| Crystal | Space group | Method | Result |
|---|---|---|---|
| monoclinic MnCaLiCl5 | C2/c | HSE06 | magnitude of the largest Mn magnetic moment within atomic spheres 4.35 μ_B |
| Cu3ZnV4O14 | P1 | HSE06 | magnitude of the largest Cu magnetic moment within atomic spheres 0.76 μ_B |
| cubic MnCo3Cu2O8 | P4332 | HSE06 | magnitude of the largest Mn magnetic moment within atomic spheres 2.92 μ_B; magnitude of the largest Cu magnetic moment within atomic spheres 0.51 μ_B |
| monoclinic IrRhSr2O6 | C2/m | HSE06 | magnitude of the largest Ir magnetic moment within atomic spheres 0.85 μ_B; magnitude of the largest O magnetic moment within atomic spheres 0.12 μ_B |